At the LAK on r2SCAN geometries level, an In atom (neighbours O at 2.03, 2.05, 2.17, 2.21, 2.32 and 2.47 Å; nearest metal In at 3.07 Å; 4.85 Å from the defect) at an O vacancy holding two H (charge +1; as H2; the missing O was bonded to 2 In, 1 Ga and 1 Zn; nearest metals Ga at 2.0 Å, Zn at 2.6 Å, In at 2.8 Å, In at 3.1 Å and In at 3.6 Å) in amorphous mixed oxide of indium, gallium and zinc in the atomic proportions 3:2:1 (remark: a learned potential made the glass; it may ionize in a larger cell; this form is never the stable one in HSE06) shows a net s spin on the atom (in its PAW sphere) of 0.006 electrons, a net p spin on the atom (in its PAW sphere) of 0.002 electrons and a net d spin on the atom (in its PAW sphere) of 0.000 electrons. At the HISS level, O-site N in amorphous Ga-Zn mixed oxide ([Ga]:[Zn] = 1:2) (4-fold O site, pre-defect Zn–O distances 1.96/1.97/1.99/2.00 Å) (remark: a learned potential made the glass; not checked against measurements, and a related check on crystals missed; a single hole may be bound too weakly; one site in one model) shows an effective correlation energy U of 1.29 eV. According to r²SCAN, Ag replacing Si in 4H-silicon carbide (4H polytype, neutral defect on the hexagonal Si site with 3 unpaired electrons) has an on-site force constant of Ag (softest direction) of 11.4 eV/Å², an on-site force constant of Ag (intermediate direction) of 11.7 eV/Å² and an on-site force constant of Ag (stiffest direction) of 11.7 eV/Å². At the transition-state theory on optB88-vdW//r2SCAN+rVV10 level, the reaction Hf(MeCp)2Me2 → Hf(MeCp)2Me* + Me* (Hf(MeCp)2Me2 = dimethylbis(methylcyclopentadienyl)hafnium) on hydroxylated monoclinic ZrO2 (-111) surface with a bridging OH density of 4.5 nm⁻² (supercell area 1.33 nm², p_gas = 10 Pa) (remark: r2SCAN+rVV10 missed its lab check on sticking probabilities; with estimated vibrations) shows a log10 of the rate constant of the reaction from the adsorbed state in s⁻¹ (250 °C) of 5.8.